Calculated properties

Compound, System, Theory, Remark, Result
atomic H adlayer on Al-terminated Al3Ta(110), in-plane cell area 1.4 nm², rev-vdW-DF2, not checked against measurements; lies above a mixture of thinner and denser layers in rev-vdW-DF2, "E_form per adsorbate (mean, 4.3 nm⁻², H2(g) reference) -0.11 eV"
amorphous In-Ga-Zn-O (In:Ga:Zn = 1:1:4), "In atom (neighbours O at 2.07, 2.13, 2.17, 2.26, 2.34 and 2.35 Å; nearest metal Ga at 2.96 Å; 4.66 Å from the defect) at an O vacancy (charge +1; the missing O was bonded to 4 Zn; nearest metals Zn at 1.8 Å, Zn at 1.9 Å, Zn at 2.0 Å, Zn at 3.0 Å and Zn at 3.3 Å)", LAK on r²SCAN geometries, a learned potential made the glass; it may ionize in a larger cell; this form is never the stable one in HSE06, s-orbital spin population in the atom's PAW sphere 0.004 electrons; l = 1 projected spin population in the atom's PAW augmentation sphere 0.001 electrons; net spin of d character in the atom's projector augmented-wave sphere 0.000 electrons